First-principles data

| Compound | Theory | Mean electron effective mass [m_e] |
|---|---|---|
| rhombohedral LaAlO<sub>3</sub> | DFT-r2SCAN | 0.71 |